DFT results

V₃NiGa₄ in #31 by r2SCAN => states at the Fermi level 0.38 per eV per atom